Ni(001) (5.3 Å slab) was studied in PBEsol (remark: doubtful), where its density of states at the Fermi level equals 1.749 states/eV per atom.
CaF2-type NiSi2(111) (9.3 Å slab) was studied in PBE, where its density of states at the Fermi level equals 0.356 states/eV per atom.
Within PBEsol, the (010) surface of ZrNb2 (space group Fmmm) (14.8 Å film) is found to have a density of states at the Fermi level of 1.596 states/eV per atom.
Within LDA (VWN), a two-dimensional crystal of TaS2 (space group R-3m) (5L) is found to have a density of states at the Fermi level of 0.498 states/eV per atom.
Within r2SCAN+D3(BJ)+SOC, W2NbS4Se2 (space group Cm) is found to have a density of states at the Fermi level of 0.312 states/eV per atom.
Nb2WVO8(010) (space group Cmm2) (6.8 Å slab) was studied in r2SCAN (remark: not the ground state; doubtful), where its density of states at the Fermi level equals 0.221 states/eV per atom.
Within optB88-vdW, PtNiGe2 (space group Pmn21) is found to have a density of states at the Fermi level of 0.323 states/eV per atom.
Within rev-vdW-DF2, ScNbC2(11-20) (space group R-3m) (9.6 Å slab) is found to have a density of states at the Fermi level of 0.231 states/eV per atom.
δ-WN(11-20) (7.2 Å slab) was studied in PBE, where its density of states at the Fermi level equals 0.680 states/eV per atom.
Within PW91, Mn2GaAl(110) (space group Pmmm) (6.5 Å slab) is found to have a density of states at the Fermi level of 0.739 states/eV per atom, a spin polarisation near the Fermi level of -42.55 % and a largest spin moment on one atom of 3.096 μB.
W(111) (15.6 Å slab) was studied in AM05, where its density of states at the Fermi level equals 0.426 states/eV per atom.
Within LDA, the (100) surface of CoB (space group Pnma) (10.2 Å film) is found to have a density of states at the Fermi level of 0.427 states/eV per atom.
A (001) film of W2Re (about 13 Å thick ({110} on the underlying cubic axes)) was studied in PBEsol, where its density of states at the Fermi level equals 0.901 states/eV per atom.
Within LDA, RuCuAl2(110) (space group P4/mmm) (4.3 Å slab) (remark: doubtful) is found to have a density of states at the Fermi level of 0.640 states/eV per atom.
Within PW91, PtCdPb (space group P4/nmm) (remark: doubtful: the k-mesh, or the interpolation on it, may be too coarse) is found to have a density of states at the Fermi level of 0.429 states/eV per atom.
Within PBE, CuNi2I6 (space group C2/m) (remark: not the ground state) is found to have a density of states at the Fermi level of 0.732 states/eV per atom, a spin polarisation near the Fermi level of 58.35 % and a largest spin moment on one atom of 1.108 μB.
Within PBE+D2, a two-dimensional crystal of ZrTiSe4 (space group P2/m) (3L) is found to have a density of states at the Fermi level of 0.162 states/eV per atom.
Within PBEsol, TaMoSe4 (space group Cm) is found to have a density of states at the Fermi level of 0.536 states/eV per atom.
Within r2SCAN, PtNiSi2(010) (space group Pmc21) (5.9 Å slab) (remark: doubtful) is found to have a density of states at the Fermi level of 0.864 states/eV per atom.
Within PBE+D3(BJ), a two-dimensional crystal of WMoTe4 (space group Pmn21) (number of layers: 1) is found to have a density of states at the Fermi level of 0.193 states/eV per atom.
A sheet of SnCuO2 (space group P4mm) (1 layer) was studied in r2SCAN (remark: doubtful), where its density of states at the Fermi level equals 0.233 states/eV per atom.
The (0001) surface of MnCo2 (space group P-3m1) (17.9 Å film) was studied in PBEsol (remark: doubtful), where its density of states at the Fermi level equals 1.664 states/eV per atom.
TaMo(100) (space group Cmmm) (11.3 Å slab) was studied in PBE, where its density of states at the Fermi level equals 1.126 states/eV per atom.
Within PBE, TiNbS4(010) (space group Cmmm) (8.4 Å slab) is found to have a density of states at the Fermi level of 0.676 states/eV per atom.
LuS(10-10) (space group P63/mmc) (15.7 Å slab) was studied in vdW-DF2, where its density of states at the Fermi level equals 0.716 states/eV per atom.
bcc In(111) (6.6 Å slab) was studied in r2SCAN+SOC (remark: doubtful), where its density of states at the Fermi level equals 0.507 states/eV per atom.
A (11-20) film of MoN (about 7 Å thick) was studied in LDA, where its density of states at the Fermi level equals 0.777 states/eV per atom.
ScTaRu2(110) (space group Fm-3m) (8.9 Å slab) was studied in LDA (remark: doubtful), where its density of states at the Fermi level equals 0.532 states/eV per atom.
Ag(110) (8.6 Å slab) was studied in SCC-DFTB (tight binding), where its density of states at the Fermi level equals 0.387 states/eV per atom.
InGaAsSb (space group R3m) was studied in PW91, where its density of states at the Fermi level equals 0.098 states/eV per atom.
The (0001) surface of Mn3Pt (space group P63/mmc) (7.9 Å film) was studied in PBEsol (remark: doubtful), where its density of states at the Fermi level equals 0.519 states/eV per atom.
Within LDA, Co3Se4(001) (space group C2/m) (15.8 Å slab) is found to have a density of states at the Fermi level of 0.954 states/eV per atom, a spin polarisation near the Fermi level of 0.27 % and a largest spin moment on one atom of 0.254 μB.